With PBE0-D3(BJ)//ωB97X-D3(BJ), we obtain for the gas-phase dissociation SnMe(NH2)3 → SnMe(NH2)2 + NH2 (remark: not checked against measurements) a bond dissociation energy D_0 of 3.02 eV. Calculations on the gas-phase dissociation Zn(SiMe3) → Zn + SiMe3 with B2GP-PLYP-D3(BJ)//ωB97X-D3(BJ) (remark: not checked against measurements) yield a bond dissociation energy D_0 of 0.59 eV. Calculations on the gas-phase dissociation Mo(EtCp)H2 → MoH2 + EtCp with PBE0-D3(BJ)//ωB97X-D3(BJ) (remark: not checked against measurements) yield a bond dissociation energy D_0 of 3.36 eV. With PBE0-D3(BJ)//ωB97X-D3(BJ), we obtain for the loss of NH2 from SnH2(NH2)2 to give SnH2(NH2) in the gas phase (remark: not checked against measurements) a bond dissociation energy D_0 of 2.99 eV.